Calculated properties

## pristine GaAs(110), N atom (bonded to 2 C and Si, and to Ga of the surface) of intact adsorbed SiH(NMe2)3, at a coverage of 0.74/nm²
HSE06 ΔSCF on r2SCAN+rVV10 geometries results
remark: its lab check passed, but had no case like this
EB(N 1s) (adsorbate-free surface E_vac = 0, calibrated to one experimental line): 404.42 eV

## amorphous Si2N2O with 1.7 NH2, 3.4 OH and 3.4 NH per nm², surface N atom (bonded to 2 Si, and to O of the adsorbate; 2.8 Å below the adsorbate-free surface's top heavy atom) beside adsorbed atomic O, coverage 0.85 per nm²
HSE06 ΔSCF on r2SCAN+rVV10 geometries results
remark: its lab check passed, but had no case like this; one small patch, and a learned potential made the glass; the surface is metastable, as it has a lower form; a bond of the surface opens
EB(N 1s) (adsorbate-free surface E_vac = 0, calibrated to one experimental line): 403.77 eV
N 1s binding energy shift relative to the substrate peak: 1.51 eV

## non-crystalline HfO2 carrying 6.7 fluorine atoms per nm² of surface, N atom (bonded to N and O) of intact adsorbed N2O, at a coverage of 0.84/nm²
PBEsol ΔSCF on r2SCAN+rVV10 geometries results
remark: its lab check passed, but had no case like this; one small patch, and a learned potential made the glass; the surface is metastable, as it has a lower form; less sure, as electrons probably drifted into a level that the hole pulls down
EB(N 1s) (adsorbate-free surface E_vac = 0, calibrated to one experimental line): 411.39 eV

## AlN(10-10) with one NH2 adsorbed at each top-layer Al site and one H at each top-layer N site, surface N atom (bonded to H and Al, and to Ta of the adsorbate; accepting an H bond from N, donating an H bond to N; level with the adsorbate-free surface's top heavy atom) beside the adsorbed product of the step N-H* + N-Ta(NH2)4* → (N)2Ta(NH2)3* + NH3 (earlier: TaCl5 binds at N-H and loses Cl as HCl, then NH3 replaces the grafted group's Cl with NH2, releasing HCl (four times)), at a coverage of 1.08/nm²
HSE06 ΔSCF on r2SCAN+rVV10 geometries results
remark: its lab check passed, but had no case like this; one NH2 had gained or lost an atom beforehand, which the equation doesn't show; the product may have lower forms
EB(N 1s) (adsorbate-free surface E_vac = 0, calibrated to one experimental line): 400.73 eV
N 1s binding energy shift relative to the substrate peak: -0.21 eV

## hydroxylated wurtzite ZnO(0001), with 5.6 bridging OH per nm², N atom (in C5H14NOSn; bonded to 2 C and Sn, and to Zn of the surface) of the adsorbed product of the step O-Sn(iPr)(NMe2)2* + H2O → O-Sn(iPr)(NMe2)(OH)* + HNMe2 (earlier: Sn(iPr)(NMe2)3 binds at O-H and loses NMe2 as HNMe2), coverage 0.92 per nm²
HSE06 ΔSCF on r2SCAN+rVV10 geometries results
remark: its lab check passed, but had no case like this; the slab has an unscreened polarization field; the slab's own field lowers the top's lines by roughly 0.2 eV against the substrate's; the product may have lower forms
EB(N 1s) (adsorbate-free surface E_vac = 0, calibrated to one experimental line): 401.45 eV

## monoclinic HfO2(001) between TaN(001) electrodes, N atom (bonded to 3 Ta at 2.06 to 2.68 Å and 2 Hf at 2.10 to 2.15 Å; 0.8 Å from the defect's centre; 1.5 Å into the monoclinic HfO2(001) from the electrode's outer plane) at an O vacancy (1.9 Å into the monoclinic HfO2(001) from the electrode's outer plane) in a stack
LAK ΔSCF on r2SCAN geometries results
remark: atoms' shifts narrowly missed their lab check; one small model of the interface; the stack has a lower, rebuilt form; atoms move off their sites
N 1s BE (vs. EF, calibrated to one measured line): 396.96 eV
ΔEB(N 1s) relative to the electrode-interior average without the defect: -0.67 eV

## bare Pt(111), N atom (in C2H6N; bonded to 2 C, and to 2 Pt of the surface) of the adsorbed product of the step SiMe3* → SiMe2* + Me* (earlier: SiMe3(NMe2) dissociates at its bond to NMe2), coverage 0.94 per nm²
PBEsol ΔSCF on r2SCAN+rVV10 geometries results
remark: its lab check passed, but had no case like this; the program warned about the relaxation's electronic state; the product may have lower forms
N 1s binding energy (referenced to the Fermi level, calibrated to one measured line): 398.76 eV

## pristine molybdenum (110) substrate, N atom (in C4H12N2Ti; bonded to 2 C and Ti) of the adsorbed product of the step Ti(NMe2)3* → Ti(NMe2)2* + NMe2* (earlier: Ti(NMe2)4 dissociates at its bond to NMe2), at a coverage of 0.89/nm²
PBEsol ΔSCF on r2SCAN+rVV10 geometries results
remark: its lab check passed, but had no case like this; the product may have lower forms; the hole is probably overscreened in this small cell
N 1s binding energy (referenced to the Fermi level, calibrated to one measured line): 398.04 eV

## bare Al(111), N atom (bonded to 2 C and Ti, and to Al of the surface; one of 2 alike) of intact adsorbed Ti(NMe2)4, coverage 0.91 per nm²
r2SCAN ΔSCF on r2SCAN+rVV10 geometries results
remark: its lab check passed, but had no case like this; partly dissociated, with a bond stretched by over 18%
N 1s binding energy (referenced to the Fermi level, calibrated to one measured line): 398.60 eV

## hydroxylated (001) face of anatase-phase TiO2 bearing 4.7 terminal OH groups per square nanometer, N atom (in C4H13N2Si; bonded to 2 C and Si) of the adsorbed product of the step O-H* + SiH(NMe2)3 → O-SiH(NMe2)2* + HNMe2, at a coverage of 0.78/nm²
HSE06 ΔSCF on r2SCAN+rVV10 geometries results
remark: its lab check passed, but had no case like this; the real surface's full reconstruction is left out; the product may have lower forms
EB(N 1s) (adsorbate-free surface E_vac = 0, calibrated to one experimental line): 403.94 eV

## monoclinic ZrO2(010) between TiN(001) electrodes with 5.5 more O per nm², N atom (bonded to 5 Ti at 2.00 to 2.33 Å; 2.9 Å from the defect's centre; in the electrode's outer plane) at interstitial Cl (2.3 Å into the monoclinic ZrO2(010) from the electrode's outer plane) in a stack
r2SCAN ΔSCF results
remark: atoms' shifts narrowly missed their lab check; one small model of the interface
N 1s BE (vs. EF, calibrated to one measured line): 396.32 eV
ΔEB(N 1s) relative to the electrode-interior average without the defect: -0.86 eV

## TiN(111), with a full layer of NH in the places of the next N, surface N atom (bonded to H and 3 Ti, and to Si of the adsorbate; donating an H bond to I; 0.2 Å above the adsorbate-free surface's top heavy atom; one of 2 alike) beside reacted SiH2I2 (split into SiH2 (on N) and 2 × I (with no bond to the surface)), coverage 1.08 per nm²
r2SCAN ΔSCF on r2SCAN+rVV10 geometries results
remark: its lab check passed, but had no case like this; an idealized termination; other products may be lower
N 1s binding energy (referenced to the Fermi level, calibrated to one measured line): 397.36 eV
N 1s binding energy shift relative to the substrate peak: 0.14 eV
N 1s BE shift from the substrate line (initial-state part only): -0.59 eV
core-hole screening contribution to the N 1s BE shift relative to the substrate signal: 0.73 eV

## (OH + H)/Si0.5Ge0.5(100) (Si–OH and Ge–H on each dimer, alternate sides of the row), N atom (in C8H26N4Sn; bonded to 2 C and Sn) of reacted Sn(NMe2)4 (turned into C8H26N4Sn (with H2 from the slab, on Ge)), at a coverage of 0.82/nm²
r2SCAN ΔSCF on r2SCAN+rVV10 geometries results
remark: its lab check passed, but had no case like this; one random arrangement of the alloy; other products may be lower
EB(N 1s) (adsorbate-free surface E_vac = 0, calibrated to one experimental line): 402.44 eV

## bare β-Si3N4 (0001) surface, surface N atom (bonded to 2 Si, and to Al of the adsorbate; 0.4 Å below the adsorbate-free surface's top heavy atom; one of 3 alike) beside reacted AlEt3 (split into Al (on N) and 3 × C2H5 (on Si)), at a coverage of 0.67/nm²
HSE06 ΔSCF on r2SCAN+rVV10 geometries results
remark: its lab check passed, but had no case like this; the surface is metastable, as it has a lower form; other products may be lower
EB(N 1s) (adsorbate-free surface E_vac = 0, calibrated to one experimental line): 402.47 eV
N 1s binding energy shift relative to the substrate peak: -0.19 eV

## bare Ge(100), with buckled dimers (p(2×2)), N atom (in C8H24N4Ta; bonded to 2 C and Ta; N-C 1.45 to 1.46 Å, N-Ta 1.97 Å) of reacted Ta(NMe2)5 (split into C8H24N4Ta (on Ge) and C2H6N (on Ge)), coverage 0.78 per nm²
PBEsol ΔSCF on r2SCAN+rVV10 geometries results
remark: its lab check passed, but had no case like this; other products may be lower
EB(N 1s) (adsorbate-free surface E_vac = 0, calibrated to one experimental line): 403.68 eV

## GaN(10-10) with one NH2 adsorbed at each top-layer Ga site and one H at each top-layer N site, surface N atom (bonded to 2 H, and to C of the adsorbate; accepting an H bond from N, donating an H bond to N; 0.9 Å above the adsorbate-free surface's top heavy atom) beside reacted CO (turned into CH2NO (with NH2 from the slab, on Ga)), at a coverage of 1.01/nm²
PBEsol ΔSCF on r2SCAN+rVV10 geometries results
remark: its lab check passed, but had no case like this; other products may be lower
EB(N 1s) (adsorbate-free surface E_vac = 0, calibrated to one experimental line): 403.68 eV
N 1s binding energy shift relative to the substrate peak: 2.44 eV

## bare MgO(100), N atom (bonded to 2 C and Zr, and to Mg of the surface; N-C 1.46 Å, N-Zr 2.17 Å, N-surface Mg 2.29 Å; one of 2 alike) of intact adsorbed Zr(NMe2)4, coverage 0.71 per nm²
r2SCAN ΔSCF on r2SCAN+rVV10 geometries results
remark: its lab check passed, but had no case like this
EB(N 1s) (adsorbate-free surface E_vac = 0, calibrated to one experimental line): 402.33 eV

## hydroxylated monoclinic ZrO2(-111), with 4.5 bridging OH per nm², N atom (bonded to 3 H, and to Zr of the surface; donating an H bond to O) of intact adsorbed NH3, coverage 0.75 per nm²
PBEsol ΔSCF on r2SCAN+rVV10 geometries results
remark: its lab check passed, but had no case like this; a bond of the surface opens
EB(N 1s) (adsorbate-free surface E_vac = 0, calibrated to one experimental line): 404.30 eV

## pristine Cu2O(111), N atom (in C8H21N2Si; bonded to 2 C and Si, and to Cu of the surface) of reacted SiH2(NEt2)2 (split into C8H21N2Si (on Cu and O) and H (on Cu)), at a coverage of 0.81/nm²
HSE06 ΔSCF on r2SCAN+rVV10 geometries results
remark: its lab check passed, but had no case like this; another termination may be more stable; the surface is metastable, as it has a lower form; includes a rearrangement of the slab; other products may be lower
EB(N 1s) (adsorbate-free surface E_vac = 0, calibrated to one experimental line): 404.93 eV

## Ti3AlC(001)/monoclinic HfO2(001)/Ti3AlC(001), added N atom (bonded to 6 Ti at 2.00 to 2.08 Å; 2.1 Å into the electrode from the electrode's outer plane) at N on C's site (2.1 Å into the electrode from the electrode's outer plane) in a stack
LAK ΔSCF on r2SCAN geometries results
remark: atoms' shifts narrowly missed their lab check; one small model of the interface; the stack's own moments are left out
N 1s BE (vs. EF, calibrated to one measured line): 397.16 eV

## TMS-functionalized α-cristobalite SiO2(101) with 2.4 O-TMS and 2.4 OH per nm², N atom (in a molecule with no bond to the surface; bonded to 2 C and Sn; accepting an H bond from O) of intact adsorbed Sn(NMe2)4, at a coverage of 0.61/nm²
r2SCAN ΔSCF on r2SCAN+rVV10 geometries results
remark: its lab check passed, but had no case like this; one of several forms of this termination; at best metastable, as a reacted form is lower
EB(N 1s) (adsorbate-free surface E_vac = 0, calibrated to one experimental line): 403.32 eV

## TaN(100) (cubic, clean, distorted), N atom (bonded to 2 C and Ta, and to Ta of the surface; N-C 1.47 Å, N-Ta 2.49 Å, N-surface Ta 2.23 Å) of intact adsorbed Ta(NMe2)5, at a coverage of 0.65/nm²
PBEsol ΔSCF on r2SCAN+rVV10 geometries results
remark: its lab check passed, but had no case like this; the thin slab distorts; the surface is metastable, as it has a lower form; partly dissociated, with a bond stretched by over 18%; the slab is probably too thin, so it may be 0.4 eV off
N 1s binding energy (referenced to the Fermi level, calibrated to one measured line): 398.92 eV
N 1s binding energy shift relative to the substrate peak: 0.29 eV

## a-Al2O3/a-InGaZn4O7 stack, added N atom (bonded to 2 Ga at 1.90 Å, 1 Al at 1.90 Å and 1 Zn at 2.06 Å; 0.9 Å into the amorphous InGaZn4O7 from the interface) at an O vacancy with added N (charge -1; 0.9 Å into the amorphous InGaZn4O7 from the interface) in a stack
HSE06 ΔSCF results
remark: atoms' shifts narrowly missed their lab check; one small model of the interface
N 1s peak position (binding energy, amorphous InGaZn4O7 VBM at zero, calibrated to one experimental peak): 393.98 eV